compound	space group	case	functional	remark	formation energy with Fermi level in mid gap [eV]
chalcopyrite CuBSe2	#122	Se antisite on the B site, under the most favorable growth conditions for the defect	r²SCAN with HSE06 band edges	-	2.42
ordered Mg0.5Hg0.25Cd0.25S	#121	substitutional Al on the Mg site, under the most favorable growth conditions for the defect	r²SCAN with HSE06 band edges	-	-0.26
BiIn2Se4	#126	substitutional Cl on the Se site, under the most favorable growth conditions for the defect	r²SCAN+rVV10 with HSE06 band edges	further charges may be stable	0.63
Y3ONS2	C2/m	Zr on Y's site, site 4i at 0.39 0 0.06, in the growth that favours it most	r²SCAN with HSE06 band edges	further charges may be stable	-0.20
W3Se4S2	#187	substitutional F on the S site, under the most favorable growth conditions for the defect	r²SCAN+rVV10 with HSE06 band edges	The perfect crystal gains by a distortion that a defect or a carrier set off in another calculation, so it is probably unstable at 0 K, and these numbers are for the undistorted form	1.87
ZnSnSb2	I-42d	Sb on Zn's site, in the growth that favours it most	r²SCAN+rVV10 with HSE06 band edges	further charges may be stable	1.94
Ag2HgGeS4	#121	substitutional Cr on the Ge site, under the most favorable growth conditions for the defect	r²SCAN with HSE06 band edges	-	1.08
ordered Mg0.25Cd0.5Zn0.25O	#74	substitutional F on the O site, Wyck. 8h, x/a = 0, y/b = 0.02, z/c = 0.26, allowed chemical potentials that minimize the defect's E_f	r²SCAN with HSE06 band edges	further charges may be stable	-0.59
antimony(III) phosphate	#11	vacancy on the O sublattice, 4f (0.18, 0.57, 0.23), growth limit minimizing the defect's ΔH_f	r²SCAN+rVV10 with HSE06 band edges	further charges may be stable	1.42
zinc-blende magnesium telluride	-	substitutional O on the Te site, under the most favorable growth conditions for the defect	r²SCAN+rVV10 with HSE06 band edges	-	2.37
Zn3Mo2O9	#11	substitutional Li on the Zn site, 2e site at (0.1, 0.25, 0.76), most favorable growth conditions for the defect	r²SCAN with HSE06 band edges	further charges may be stable	0.50
Sr2Bi2O2Se3	C2/m	Ni on Bi's site, in the growth that favours it most	r²SCAN with HSE06 band edges	further charges may be stable	0.78